amorphous 72.6HfO<sub>2</sub>-14Ta<sub>2</sub>O<sub>5</sub>-8.3Nb<sub>2</sub>O<sub>5</sub>-5.1Al<sub>2</sub>O<sub>3</sub> (mol%) by r²SCAN with HSE06's shift (remark: a learned potential made the glass) → calculated Tauc bandgap E<sub>g</sub> 4.297 eV, index of refraction at 633 nm 2.122
amorphous 50.4Ta<sub>2</sub>O<sub>5</sub>-49.6ZnO (mol%) by r²SCAN with HSE06's shift (remark: a learned potential made the glass) → calculated Tauc bandgap E<sub>g</sub> 4.708 eV, index of refraction at 633 nm 2.077
a-Ge<sub>39</sub>Sb<sub>21</sub>Se<sub>24</sub>S<sub>16</sub> by r²SCAN with HSE06's shift (remark: a learned potential made the glass; this method failed a lab check: Tauc gap, between like materials) → calculated Tauc bandgap E<sub>g</sub> 0.663 eV
amorphous Ge25In16Sb11Se48 by r²SCAN with HSE06's shift (remark: a learned potential made the glass; this method failed a lab check: Tauc gap, between like materials) → calculated Tauc bandgap E<sub>g</sub> 0.605 eV
amorphous 30.7Ta<sub>2</sub>O<sub>5</sub>-26.1WO<sub>3</sub>-14.4TiO<sub>2</sub>-28.8TeO<sub>2</sub> (mol%) by r²SCAN with HSE06's shift (remark: a learned potential made the glass) → calculated Tauc bandgap E<sub>g</sub> 4.056 eV, index of refraction at 633 nm 2.097
a-Si<sub>42</sub>S<sub>58</sub> by r²SCAN with HSE06's shift (remark: a learned potential made the glass; this method failed a lab check: Tauc gap, between like materials) → calculated Tauc bandgap E<sub>g</sub> 2.820 eV
amorphous Al56Nb44 oxide by r²SCAN with HSE06's shift (remark: a learned potential made the glass) → calculated Tauc bandgap E<sub>g</sub> 4.495 eV, index of refraction at 633 nm 1.938
amorphous Hf53Mg47 oxide by r²SCAN with HSE06's shift (remark: a learned potential made the glass) → calculated Tauc bandgap E<sub>g</sub> 5.528 eV, index of refraction at 633 nm 1.943